DFT results

r²SCAN with HSE06 band edges gives niobium at the titanium position in double perovskite lanthanum zinc titanate (remark: further charges may be stable) a transition level ε(1+/0) measured from the VBM of 4.04 eV and a transition level ε(1+/0) measured down from the CBM of 0.65 eV.
r²SCAN+rVV10 with HSE06 band edges predicts that a scandium vacancy in Sr3ScP3 (space group P21/c) has a transition level ε(1+/2-) measured from the VBM of 1.28 eV, a transition level ε(1+/2-) measured down from the CBM of 1.07 eV, a transition level ε(2-/3-) measured from the VBM of 1.38 eV and a transition level ε(2-/3-) measured down from the CBM of 0.97 eV.
HSE06 hybrid DFT predicts that magnesium at the silicon position in zinc-blende Ge0.5Si0.5 (remark: further charges may be stable) has a transition level ε(1-/2-) measured from the VBM of 0.70 eV and a transition level ε(1-/2-) measured down from the CBM of 0.40 eV.
DD-RSH-CAM predicts that a tellurium vacancy in Cu2Al2Te3S (space group C2) (site 2a at 0 0.73 0) (remark: further charges may be stable) has a transition level ε(2+/0) measured from the VBM of 0.55 eV and a transition level ε(2+/0) measured down from the CBM of 1.91 eV.
HSE06 hybrid DFT gives Ta on In's site in zinc-blende InAs (space group F-43m) (remark: further charges may be stable) a transition level ε(2+/1+) measured from the VBM of 0.33 eV and a transition level ε(2+/1+) measured down from the CBM of 0.10 eV.
HSE06 hybrid DFT predicts that a tin vacancy in Zr3Sn2Se8 (space group C2/m) has a transition level ε(0/2-) measured from the VBM of 0.22 eV and a transition level ε(0/2-) measured down from the CBM of 0.68 eV.
r²SCAN with HSE06 band edges predicts that the nitrogen self-interstitial in YSc2N3 (space group P-3m1) (remark: further charges may be stable) has a transition level ε(3+/2+) measured from the VBM of 0.18 eV, a transition level ε(2+/1+) measured down from the CBM of 0.50 eV and a transition level ε(1+/0) measured down from the CBM of 0.14 eV.
HSE06 hybrid DFT predicts that an oxygen vacancy in Ca4NiO6 (space group R-3c) (remark: further charges may be stable) has a transition level ε(1+/0) measured from the VBM of 1.28 eV and a transition level ε(1+/0) measured down from the CBM of 1.76 eV.
r²SCAN with HSE06 band edges predicts that manganese at the copper position in AgCuAl2S4 (space group I-42m) has a transition level ε(1+/0) measured from the VBM of 2.48 eV and a transition level ε(1+/0) measured down from the CBM of 0.10 eV.
HSE06 hybrid DFT gives indium at the cadmium position in Cu2CdSiSe3S (space group Cm) a transition level ε(1+/0) measured from the VBM of 1.44 eV, a transition level ε(1+/0) measured down from the CBM of 0.24 eV, a transition level ε(0/1-) measured from the VBM of 1.44 eV and a transition level ε(0/1-) measured down from the CBM of 0.23 eV.
DD-RSH-CAM gives the hafnium self-interstitial in distorted perovskite strontium hafnium sulfide (remark: further charges may be stable) a transition level ε(4+/3+) measured from the VBM of 1.99 eV, a transition level ε(4+/3+) measured down from the CBM of 0.60 eV, a transition level ε(3+/2+) measured from the VBM of 2.20 eV, a transition level ε(3+/2+) measured down from the CBM of 0.38 eV, a transition level ε(2+/1+) measured from the VBM of 2.41 eV and a transition level ε(2+/1+) measured down from the CBM of 0.18 eV.
r²SCAN with HSE06 band edges gives a tantalum vacancy in orthorhombic bismuth tantalate a transition level ε(3+/2+) measured from the VBM of 1.27 eV and a transition level ε(3+/2+) measured down from the CBM of 3.18 eV.
HSE06 hybrid DFT gives F on Se's site in BiSiSe3 (space group R-3) a transition level ε(1+/1-) measured from the VBM of 0.59 eV and a transition level ε(1+/1-) measured down from the CBM of 0.71 eV.
r²SCAN with HSE06 band edges gives oxygen at the nitrogen position in Sr3BN3 (space group P4/mmm) (site 1c at 0.5 0.5 0) (remark: further charges may be stable) a transition level ε(1+/0) measured from the VBM of 1.31 eV.
r²SCAN with HSE06 band edges gives the oxygen self-interstitial in tantalum oxynitride (space group C2/m) a transition level ε(2+/0) measured from the VBM of 1.56 eV, a transition level ε(2+/0) measured down from the CBM of 1.81 eV, a transition level ε(0/2-) measured from the VBM of 3.02 eV and a transition level ε(0/2-) measured down from the CBM of 0.36 eV.
r²SCAN with HSE06 band edges predicts that Nb vacancy in Sr2DyNbO6 (space group P21/c) (remark: 4f levels left out) has a transition level ε(0/1-) measured from the VBM of 1.97 eV and a transition level ε(0/1-) measured down from the CBM of 2.90 eV.
HSE06 hybrid DFT gives La vacancy in LaPdBi (space group F-43m) a transition level ε(0/1-) measured from the VBM of 0.00 eV, a transition level ε(0/1-) measured down from the CBM of 0.48 eV, a transition level ε(1-/2-) measured from the VBM of 0.04 eV, a transition level ε(1-/2-) measured down from the CBM of 0.44 eV, a transition level ε(2-/3-) measured from the VBM of 0.08 eV and a transition level ε(2-/3-) measured down from the CBM of 0.40 eV.
DD-RSH-CAM gives oxygen on the antimony site in La3SbO3 (space group C2/m) a transition level ε(1+/0) measured from the VBM of 0.43 eV and a transition level ε(1+/0) measured down from the CBM of 0.98 eV.
HSE06 hybrid DFT gives a calcium vacancy in Ca2MgO3 (space group P-3m1) a transition level ε(2+/1+) measured from the VBM of 0.57 eV, a transition level ε(2+/1+) measured down from the CBM of 5.16 eV, a transition level ε(1+/1-) measured from the VBM of 0.58 eV and a transition level ε(1+/1-) measured down from the CBM of 5.15 eV.
HSE06 hybrid DFT predicts that mercury on the rhodium site in HgRh2Se4 (space group Fd-3m) has a transition level ε(0/1-) measured from the VBM of 0.39 eV and a transition level ε(0/1-) measured down from the CBM of 0.56 eV.
DD-RSH-CAM gives As vacancy in cubic BAs (space group F-43m) a transition level ε(0/1-) measured from the VBM of 0.70 eV, a transition level ε(0/1-) measured down from the CBM of 1.09 eV, a transition level ε(1-/2-) measured from the VBM of 1.12 eV and a transition level ε(1-/2-) measured down from the CBM of 0.68 eV.
HSE06 hybrid DFT predicts that fluorine at the selenium position in RuMo2Se4 (space group P-1) (site 2i at 0.28 0.79 0.78) (remark: further charges may be stable) has a transition level ε(1+/0) measured from the VBM of 0.58 eV and a transition level ε(1+/0) measured down from the CBM of 0.33 eV.
r²SCAN+rVV10 with HSE06 band edges gives the bismuth self-interstitial in thallium bismuth sulfide (space group R-3m) (remark: further charges may be stable) a transition level ε(3+/1+) measured from the VBM of 0.25 eV and a transition level ε(3+/1+) measured down from the CBM of 0.59 eV.
HSE06 hybrid DFT gives the hydrogen interstitial in IrSbS (space group Pbca) a transition level ε(1+/1-) measured from the VBM of 1.62 eV and a transition level ε(1+/1-) measured down from the CBM of 0.47 eV.